Within r²SCAN, manganese(II) oxide (MnO) (Cm, #8) (at 2 GPa) is found to have a longest distance from O to its first shell of neighbours of 2.025 Å and a change in volume of -1.662 %.

Within r2SCAN+D3(BJ), CH3N3O2S (P-1, #2) (at 0.5 GPa) is found to have a longest distance from O to its first shell of neighbours of 1.438 Å and a change in volume of -3.432 %.

Within HSE06+D3, C9H11ClN2O (P-1) (at 1 GPa) is found to have a longest distance from O to its first shell of neighbours of 0.980 Å and a change in volume of -6.746 %.

Within r²SCAN, dicalcium ruthenate (Ca2RuO4) (Cmce, #64) (at 12 GPa) is found to have a longest distance from O to its first shell of neighbours of 2.214 Å and a change in volume of -6.471 %.